Simulation summary

We ran r2SCAN+rVV10, against HSE06's band edges on interstitial sulfur in Sb4Se3S3 (#26) and found that its defect's acceptor level, above the valence-band top is 0.94 eV and its defect's deepest level, from the nearer band edge is 0.55 eV.
We ran r2SCAN, against HSE06's band edges on Cd on Al's site in Al17O21N3 (P1) and found that its defect's acceptor level, above the valence-band top is 1.67 eV, its defect's deepest level, from the nearer band edge is 1.67 eV, its peak of the defect's emission is 3.01 eV and its defect's classical barrier to capture is 1.89 eV.
We ran r2SCAN, against HSE06's band edges on beryllium replacing boron in cubic boron nitride and found that its defect's acceptor level, above the valence-band top is 0.62 eV and its defect's deepest level, from the nearer band edge is 0.62 eV.
When sodium replacing calcium in CaY2O4 (#227) is calculated with r2SCAN, against HSE06's band edges, the defect's acceptor level, above the valence-band top is 1.06 eV and the defect's deepest level, from the nearer band edge is 1.06 eV.
When silver replacing zinc in calcium zinc oxysulfide (#186) is calculated with r2SCAN, against HSE06's band edges, the defect's acceptor level, above the valence-band top is 1.16 eV, the defect's deepest level, from the nearer band edge is 1.16 eV, the peak of the defect's emission is 2.39 eV and the defect's classical barrier to capture is 2.93 eV.
We ran r2SCAN, against HSE06's band edges on cesium replacing barium in BaGa(BO3)F2 (#176) and found that its defect's acceptor level, above the valence-band top is 1.48 eV, its defect's deepest level, from the nearer band edge is 1.48 eV, its peak of the defect's emission is 4.30 eV and its defect's classical barrier to capture is 3.23 eV.
We ran a hydrogen-like model (on r2SCAN+rVV10's band mass) on gallium replacing tin in Ag2CdSnSe2S2 (#5) (remark: a hydrogen-like estimate) and found that its defect's acceptor level, above the valence-band top is 0.07 eV and its defect's deepest level, from the nearer band edge is 0.07 eV.
When a fluorine interstitial in AgCuHgGeTe4 (#82) is calculated with a hydrogen-like model (on r2SCAN's band mass) (remark: a hydrogen-like estimate), the defect's acceptor level, above the valence-band top is 0.05 eV and the defect's deepest level, from the nearer band edge is 0.05 eV.